First-principles data

| formula | case | method | remark | result |
|---|---|---|---|---|
| gas-phase dissociative electron attachment e⁻ + MeCpH → MeCp + H⁻ | parent molecule: 1-methylcyclopentadiene | PBE0-D3(BJ)//ωB97X-D3(BJ) | not checked against measurements | thermochemical onset at 0 K 2.67 eV |
| clean copper (111) surface | reaction HfCp(NMe2)3 → C11H22HfN3* + H* (by C-H scission; HfCp(NMe2)3 = (cyclopentadienyl)tris(dimethylamido)hafnium) at a full inhibitor layer of butylamine (bound by BuNH2 → C4H10N* + ½ H2; 6.1 per nm²), less one molecule per cell,, lateral cell area 1.48 nm², under 10 Pa of gas | transition-state theory on r2SCAN+rVV10 | not checked against measurements; a higher saddle may lie on the way; a product has no bond to the surface, and might desorb; a surface atom is drawn up, over an unknown barrier; an unconfirmed saddle; with estimated vibrations | log kb (base 10, backward reaction, s⁻¹) at 250 °C 9.5 |